Calculated properties

crystal, symmetry, case, functional, remark, result
AlMnFe2, I4/mmm, (100)-oriented surface, DFT (r2SCAN), -, E_surf 1.94 J/m²
hcp Sc, P63/mmc, (0001) surface, DFT (r2SCAN), "on (0001), with the saddle 0.66 eV below the gas", r2SCAN E_act for surface dissociation of H2O (gas-phase initial state) 0.00 eV
AlNiNb, Amm2, (311)-oriented surface, DFT (r2SCAN), -, E_surf 2.38 J/m²
NiCo2Y2B6, Cmmm, -, DFT (r2SCAN), -, elastic shear modulus 153 GPa; E 367 GPa
Li4FeW2SbO12, P1, -, r²SCAN+U, -, total magnetic moment per atom 0.00 Bohr magnetons per atom
Sc2PTe, R-3m, -, r²SCAN+rVV10, -, incompressibility 86 GPa
Cd4HoCa, P6/mmm, -, DFT (r2SCAN), -, mean formation energy of a set of vacancies 1.53 eV
Nb3SI3Br4, P3m1, -, rev-vdW-DF2, -, cell volume per atom 27.7 Å3/atom